Computed values

zirconium iron phosphide (ZrFeP) in No. 62 by DFT (LDA) => density of states within about 0.4 eV of the Fermi level 0.708 states/eV per atom
Hf₄BiAsP₂ in No. 187 by DFT-HSE06 => density of states within about 0.4 eV of the Fermi level 0.205 states/eV per atom
Si4Sn3Ge in P-43m, neutral H interstitial, 32-atom cell by DFT-r2SCAN => density of states within about 0.4 eV of the Fermi level 0.133 states/eV per atom
IrGe4 in P3121, Re substituting for Ge (site 2 of 3), 1 in 24 by DFT-PBEsol => density of states within about 0.4 eV of the Fermi level 0.337 states/eV per atom
Hf₅Ga₃ intermetallic in No. 193, Gaᵢ[0] defect, 32-atom cell by DFT (LDA) => density of states within about 0.4 eV of the Fermi level 0.805 states/eV per atom
YIr₆Ge₃Si in No. 187 by SCAN+rVV10 => density of states within about 0.4 eV of the Fermi level 0.322 states/eV per atom
RuNi₃Al₄ intermetallic in No. 65, Cu_Ru defect, 1 in 4 by r²SCAN+SOC => density of states within about 0.4 eV of the Fermi level 0.428 states/eV per atom
Ta3Ni in Pm-3n, Fe substituting for Ni, 1 in 8 by DFT (LDA) => density of states within about 0.4 eV of the Fermi level 0.935 states/eV per atom